Simulation summary

r2SCAN+rVV10 gives an α-In2Se3-type Ga2Se3 monolayer (at -4% biaxial strain, uniform polarization reversal at fixed lattice, starting with the fourfold metal below and sixfold above, s is the path length over all atoms) (remark: not checked against measurements) a height of the middle anion above the metals' mean at s = 2.01 Å of 0.04 Å and a height of the middle anion above the metals' mean at s = 2.23 Å of 0.00 Å.